Computed values

When manganese substituting for cadmium (site 1 of 2) in BeCdMg2S4 (R3m) (1 of 6 replaced) is calculated with HSE (remark: doubtful: it includes the strain energy of another functional's geometry), the substitution energy is -1.03 eV.

We ran PET-MAD-S 1.6 (machine-learned potential) on PbAl2S4 (P4/nbm) and found that its energy of formation is -1.15 eV per atom.

When La2Mg3Zn3 (R3m) is calculated with SG4, the density of states within about 0.2 eV of the Fermi level is 0.485 states/eV per atom.

We ran GGA-PBEsol on zinc substituting for aluminum in AlAuCu2S4 (I-42m) (1 of 4 replaced) and found that its substitution energy is 1.46 eV.

When the (010) face of FeO6Ta2 (C2/m) (d_slab = 7.5 Å) is calculated with r2SCAN+rVV10, the ionization potential is 3.75 eV.

We ran r2SCAN+rVV10 on the (110) face of AlTi2W (P4/mmm) (d_slab = 11.4 Å) and found that its work function is 4.67 eV.

We ran HSE on the (111) face of Br6Rb2Zr (Fm-3m) (d_slab = 12.3 Å) and found that its mean distance to the nearest neighbour is 2.863 Å, its distance between the film's outermost nuclei is 9.337 Å and its shortest distance between two atoms is 2.607 Å.

When cesium substituting for barium in BaMnS4Y (P2_1/m) (1 of 4 replaced) is calculated with r²SCAN, the density of states within about 0.4 eV of the Fermi level is 0.255 states/eV per atom, the spin polarisation near the Fermi level is 99.79 %, the net spin moment of the cell is 15 μB and the largest spin moment on one atom is 3.524 μB.

When RhTaO4 (P2/c) is calculated with GGA-PBEsol, the energy of formation is -1.97 eV per atom.

When palladium substituting for copper in CaCuO2 (P4/mmm) (1 of 8 replaced) is calculated with GGA-PBEsol, the substitution energy is 0.79 eV.

When antimony substituting for selenium (site 1 of 2) in a sheet of ReSeTe (1 of 12 replaced) is calculated with HSE, the computed widest gap near the Fermi level is 1.254 eV and the computed gap between filled and empty levels is 0.000 eV.

We ran HSE on the (110) face of CPSc3 (Cmcm) (d_slab = 6.6 Å) and found that its density of states within about 0.2 eV of the Fermi level is 0.418 states/eV per atom.

When a neutral titanium vacancy (6-fold site) in Nb3Si4Ti3 (Amm2) (30-atom cell, chemical potentials of the pure elements) is calculated with r²SCAN, the defect formation energy is 3.96 eV.

When Hg substituting for Tl in NaTl2AlF6 (Fm-3m) (1 in 8) is calculated with LDA, the net spin moment of the cell is 0.997 μB and the largest spin moment on one atom is 0.476 μB.

When BiHfZr (I4mm) is calculated with optB86b-vdW (remark: doubtful: it includes the strain energy of another functional's geometry), the energy of formation is -0.25 eV per atom.

When GeIr12Sn3 (P-42m) is calculated with r²SCAN, the density is 18.45 g/cm³, the mean distance to the nearest neighbour is 2.598 Å, the lattice constant a is 5.390 Å, the lattice constant c is 8.477 Å, the mean distance from Ge to its 8 nearest neighbours is 2.598 Å and the mean distance from Sn to its 8 nearest neighbours is 2.660 Å.

We ran TM on a neutral selenium vacancy (site 2 of 2) in Se3Y2 (C2/m) (30-atom simulation cell, Se-rich chemical potentials) (remark: doubtful: it includes the strain energy of another functional's geometry) and found that its defect formation energy is 4.46 eV.

We ran GGA-PBEsol on the (100) face of Rh3Sn4 (C2/m) (d_slab = 6.3 Å) and found that its density of states within about 0.2 eV of the Fermi level is 0.598 states/eV per atom.

When boron substituting for germanium in CdCu2GeS4 (I-42m) (1 of 4 replaced) is calculated with HSE (remark: doubtful: it includes the strain energy of another functional's geometry), the substitution energy is 1.17 eV.

We ran r2SCAN+rVV10 on Cl2CrO2Tl (Pmm2) and found that its mean electron mass is 0.51 electron masses.

We ran optB88-vdW on Ge2Pt (Fm-3m) (remark: without LO-TO splitting) and found that its top optical phonon is 154 cm⁻¹.

When a (0001) slab of AlCuMg2 (ca. 13 Å thick, in the ordered crystal's own setting, outermost Mg sites occupied by Cd) is calculated with HISS, the work function is 3.53 eV.

We ran r²SCAN on HfV2O6 (C2/m) and found that its largest spin moment on one atom is 0.798 μB.

We ran HSE on Al3As2Ga2N3 (C2) and found that its mean distance from Ga to its 2 nearest neighbours is 2.022 Å and its mean distance from Al to its 2 nearest neighbours is 1.922 Å.